Calculated properties

When ZrTiSr₂O₆ in P4/mmm is calculated with SevenNet-0 (machine-learned potential), the ΔHf is -3.18 eV atom⁻¹.

We ran PBEsol on FeAuNi2 in R-3m and found that its average volume per atom is 12.6 Å³ per atom.